Calculated properties

With PBEsol+D3(BJ), we obtain for Al2PAs(100) (space group Pmn21) (thickness t = 7.9 Å) an EA of 3.77 eV.
Calculations on Ta4PdIr11 (space group P4/mmm) (middle dopant pair) with r²SCAN (remark: doubtful) yield a pairwise interaction energy ΔE_int (positive = repulsive) of 0.088 eV.
Calculations on the (110) surface of Sc3Pd2Cu (space group P4/mmm) (9.2 Å film) with TM yield a work function Φ of 3.60 eV.
With SOGGA, we obtain for substitutional Pb on the Sn site (Pb_Sn) in Ba3MnSn2O9 (space group P-3m1) (site fraction 1/4) (remark: doubtful: it includes the strain energy of another functional's geometry) a substitution energy of 2.84 eV.
Calculations on substitutional Pd on the Cu site (Pd_Cu) in Ti2CuSn (space group P4/mmm) (site fraction 1/8) with MACE-MPA-0 (machine-learned potential) yield a substitution energy of -0.94 eV.
With HSE06+BSE, we obtain for palmierite-type Ba3V2O8 a binding energy of the lowest Q = 0 exciton of 1.958 eV, a lowest bright exciton energy of 4.099 eV and a RI at 589 nm (incl. excitons) of 1.994.
Calculations on an atomically thin sheet of HfZr2S6 (space group P-31m) (number of layers: 3) with DFT-LDA yield an EA of 5.57 eV.
Calculations on a neutral vacant S site (Va_S) (site 4 of 4) in VMo2TaS8 (space group P-6m2) (pure-element reservoirs, 36-atom supercell) with r2SCAN+D3(BJ) (remark: doubtful: it includes the strain energy of another functional's geometry) yield an energy of formation of 1.52 eV.
With HSE, we obtain for Ag3Te (space group Pm-3m) (remark: doubtful) a density of states within about 0.4 eV of the Fermi energy of 0.188 states/eV per atom.
Calculations on Sr3InAlSi2(100) (space group Imm2) (thickness t = 8.5 Å) with HSE12 yield a density of states within about 0.2 eV of the Fermi energy of 0.219 states/eV per atom.
Calculations on Ni substituting for Ir (next to 12 Ir) in Ir7Ga (space group Fm-3m) (14.3% Ni) with GGA-PBEsol yield a density of states within about 0.4 eV of the Fermi energy of 1.186 states/eV per atom.
With vdW-DF3-opt2, we obtain for VMo4Si3(101) (space group I4/mcm) (thickness t = 10.7 Å) a density of states within about 0.2 eV of the Fermi energy of 0.843 states/eV per atom.